Formula  Space group  Case  Functional  Result
Zr5CuBi3  P63/mcm  -  PBEsol + spin-orbit coupling  electrical resistivity at 300 K 51 μΩ-cm
L10 NiPt  P4/mmm  temperature: 300 K  r²SCAN  wavenumber below which vibrational modes carry 50% of the heat current 80 cm-1; wavenumber below which vibrational modes carry 90% of the heat current 146 cm-1